scalar-relativistic ωB97M-V run on pair of neutral Lu and Ir atoms in vacuum, lowest-energy state found, with respect to the isolated atoms (remark: not checked against measurements; lacks spin-orbit coupling, which matters here) finished: interaction energy (1.1 Å apart) = 159.4 eV, interaction energy (1.2 Å apart) = 95.59 eV, interaction energy (1.3 Å apart) = 56.69 eV, interaction energy (1.4 Å apart) = 32.69 eV, interaction energy (1.5 Å apart) = 17.84 eV, interaction energy (1.6 Å apart) = 8.682 eV
scalar-relativistic ωB97M-V run on pair of neutral H and Fe atoms in vacuum, lowest-energy state found, with respect to the isolated atoms (remark: not checked against measurements) finished: interaction energy (0.6 Å apart) = 33.36 eV, interaction energy (0.7 Å apart) = 18.76 eV, interaction energy (0.8 Å apart) = 10.45 eV, interaction energy (0.9 Å apart) = 5.417 eV, interaction energy (1 Å apart) = 2.286 eV, interaction energy (1.1 Å apart) = 0.338 eV